First-principles data

Pb2SSe (Imma) by PET-MAD-S 1.6 (machine-learned potential) => cell volume per atom 28.2 Å³/atom
gray tin (Sn) by LDA => density of states N(E) averaged over approximately EF ± 0.2 eV 0.063 states/eV per atom
GaAlAsSb (P3m1) by HSE06@PBE => calculated min. direct gap 0.886 eV
hexagonal In2CO3 (P63/mcm, #193) by r2SCAN => cell volume per atom 15.8 Å³/atom
tetragonal lead aluminum zirconium oxide (PbAl2ZrO6) (P4/mmm, #123) by LDA (remark: doubtful) => hole effective mass (harmonic mean over directions) 0.463 m_e
trigonal sodium gadolinium tungsten silicide (Na3Gd3WSi4) (P3m1, #156) by PBE+U => net magnetic moment μ 1.30 Bohr magnetons per atom
cubic HS (F-43m, #216) by r²SCAN+rVV10 => cell volume per atom 10.5 Å³/atom
MoCoNiSi6 (I4mm) by PBE => calculated density 5.049 g/cm3, average distance from each atom to its closest neighbor 2.341 angstrom, cell parameter a 3.641 angstrom, c-axis length 18.95 angstrom, mean bond length between the Mo site and its 8 nearest neighbours 2.609 angstrom
cubic BaSrFeBiO6 (F-43m, #216), +0.5% uniaxial strain along [110] by PBEsol (remark: not the ground state) => maximum spin magnetic moment on a single atom 2.278 μB, strain-induced change in total energy -0.450 meV per atom, σ (uniaxial, tension positive) -0.543 GPa
gamma-NaFeO2, started as P212121 by SCAN (remark: not the ground state) => maximum spin magnetic moment on a single atom 4.084 μB [observed: NaFeO2 (β, Pna21): ordered moment 4.2 μB (for Fe, 290 K)]
Pb2BiNbO6 (Amm2) by r2SCAN => hole effective mass (harmonic mean over directions) 0.683 m_e
orthorhombic strontium palladium oxide (Sr2PdO3) (Immm, #71), +2.4% biaxial strain in the (001) plane by r2SCAN => strain-induced change in total energy 11.66 meV per atom, average of the two in-plane principal stresses (tension taken as positive) 5.059 GPa
tetragonal tungsten cobalt phosphide (W4CoP) (P4/mcc, #124) by MACE-MPA-0 (machine-learned potential) (remark: without LO-TO splitting) => ω_max(Γ) 272 1/cm
orthorhombic cesium sulfide (Cs2S3) (Cmc21, #36) by PBE => hole effective mass (harmonic mean over directions) 3.987 m_e
trigonal tantalum tungsten selenide (TaWSe4) (P-3m1, #164), +0.5% biaxial strain in the (0001) plane by r²SCAN+rVV10 => calculated energy gap 0.00 eV
rhombohedral Pb2CuB2O6 (R-3m, #166), at 12 GPa by PET-OMat-S (machine-learned potential) => cell volume per atom 10.8 Å³/atom